Q: What does rev-vdW-DF2 give for interstitial B in the Rh(100) subsurface (most stable subsurface site at depths of 2.15 to 4.3 Å, 1.7 B per nm²)?
A: The B vib. freq. (fixed host, min. of 3 modes) is 590 cm⁻¹, the B vib. freq. (fixed host, 2nd highest of 3 modes) is 628 cm⁻¹ and the B vib. freq. (fixed host, max. of 3 modes) is 630 cm⁻¹.